First-principles data

Compound & Space group & Case & Theory & Remark & Orientationally averaged effective hole mass (harmonic average) [m_e] \\
\hline
Ag2K2SeTe & P4mm & - & PBEsol & doubtful & 0.280 \\
NbPb2BiO6 & Pmm2 & - & PBE & doubtful & 1.528 \\
Cs3Cl2Br & Immm & -3.6% uniaxial strain along [100], other dimensions held & PBE & doubtful & 1.942 \\
Zn3Cd5S7Se & R3m & - & PBE & - & 0.365 \\
SnGeSe2 & Pmn21 & - & LDA & - & 0.190 \\
PbGeSSe & R3m & - & mBJ & - & 0.121 \\
MgCdZn6O8 & Cm & +1% biaxial strain in the (001) plane, other dimensions held & LDA & - & 0.491 \\
CdZnS2 & P63mc & +2% biaxial strain in the (10-10) plane & GLLB-SC & - & 0.516 \\